Within r²SCAN, the (0 4 1) surface of orthorhombic Y<sub>2</sub>Cu<sub>2</sub>Pb in Cmmm, no. 65 is found to have a H<sub>2</sub>O adsorption energy ΔE<sub>ads</sub> in the molecular state from r2SCAN of -0.98 eV.
a (211)-oriented TmCu₄Ge₂ surface in P4₂/mnm was studied in r²SCAN (remark: on (211), O next to Cu and Tm, H to Ge and Tm), where its adsorption energy ΔE<sub>ads</sub> of H<sub>2</sub>O dissociated into neighboring fragments, calculated with r2SCAN equals -1.34 eV.